chlorinated rutile TiO2(110), with 2.6 terminal Cl and 2.6 bridging Cl per nm² / HSE06 ΔSCF on r2SCAN+rVV10 geometries (remark: its lab check passed, but had no case like this) / O 1s binding energy (interior line, about 6 Å deep, referenced to the vacuum level, calibrated to one measured line) 536.67 eV
(010)-oriented monoclinic HfO₂ between two (001)-oriented TiN electrodes with O added at an areal density of 7.5 nm⁻², O atom (bonded to 4 Ti at 2.00 to 2.31 Å; 0.3 Å from the defect's centre; 0.3 Å into the electrode from the electrode's outer plane) at an N vacancy (in the electrode's outer plane) in a stack / PBEsol ΔSCF on r2SCAN geometries (remark: atoms' shifts narrowly missed their lab check; one small model of the interface; includes a wider rearrangement of the stack; atoms move off their sites) / O 1s BE (vs. EF, calibrated to one measured line) 530.30 eV